Computed values

Task: estimate the r²SCAN + T-matrix and Boltzmann transport result for C-site Al (Al_C) in 4H-SiC (P6_3mc, hexagonal) (4H, C(h) site, charge state +1, 2 unpaired electrons, free-carrier scattering neglected, defect concentration 1×10²⁰ cm⁻³, directionally averaged) (remark: this method missed its lab check on dopants that give free carriers; leaves out scattering by the defect's spin or reorientation).
Answer: lattice thermal conductivity at 300 K (with only the defect's mass change) 373 W/(m K)